- tetragonal copper(I) sulfide: DFT-r2SCAN magnetic moment per atom 0.0 μB per atom
- ScTiPt$_2$ (P-1, no. 2): DFT-r2SCAN magnetic moment per atom 0.0 μB per atom
- gallium monoxide (Pbca, no. 61): r2SCAN+rVV10 magnetic moment per atom 0.0 μB per atom
- V$_2$ZnSn$_2$ (Pbcm, no. 57): DFT-r2SCAN magnetic moment per atom 0.0 μB per atom
- Mn$_3$ReO$_8$ (P-3m1, no. 164): DFT-r2SCAN magnetic moment per atom 0.0 μB per atom
- NiInAlO$_4$ (Imma, no. 74): r2SCAN+U magnetic moment per atom 0.0 μB per atom
- CaMnHf$_2$Se$_6$ (Fdd2, no. 43): DFT-r2SCAN magnetic moment per atom 0.0 μB per atom
- BaVC (P4/nmm, no. 129): DFT-r2SCAN (remark: the magnetic order is undecided) magnetic moment per atom 0.0 μB per atom